Computed values

Cu3TeS3F in R3m was studied in SevenNet-l3i5 (machine-learned potential), where its formation energy per atom equals -0.42 eV/atom. Within SG4, tetragonal Pb3CdSe4 in I4/mmm is found to have a formation energy per atom of -0.48 eV/atom.